Simulation summary

HSE06 gives the complex formed by Se on a lattice site and a Cl interstitial (Se(Si)–Cl(i)) in c-Si (charge 0, spin 1/2, about Cs symmetry, nucleus: Si with 3 Si at 2.34 to 2.35 Å and 1 Se at 2.41 Å, 4.15 Å from the atom with the most spin) (remark: probably depends on the cell's size; sensitive to the k-mesh) an integrated spin magnetization in the atom's Voronoi volume of 0.058 electrons, a site-projected net spin of s character (PAW sphere) of 0.001 electrons, a p-orbital spin population in the atom's PAW sphere of 0.016 electrons and a d-projected spin magnetization within the atom's PAW sphere of 0.001 electrons.
PBEsol on HSE06 geometries gives the complex formed by Hf-site Al and Hf-site La (Al(Hf)–La(Hf)) in ordered Hf0.5Zr0.5O2 (Pc, no. 7) (polar orthorhombic phase, Hf and Zr in alternate (001) planes, charge -1, spin 1/2, about C1 symmetry, nucleus: Hf with 7 O at 2.08 to 2.20 Å, 3.55 Å from the atom with the most spin) (remark: this charge is never the stable one) an integrated spin magnetization in the atom's Voronoi volume of 0.000 electrons.